Computed values

When MoGeO2 (space group C2/m) is calculated with r²SCAN, the shortest Mo–X distance (X in the first shell) is 2.102 Å and the longest center-to-vertex distance in the Mo coordination polyhedron is 2.103 Å.
When β-MoZnO4 is calculated with HSE06, the shortest Mo–X distance (X in the first shell) is 1.756 Å and the longest center-to-vertex distance in the Mo coordination polyhedron is 1.872 Å.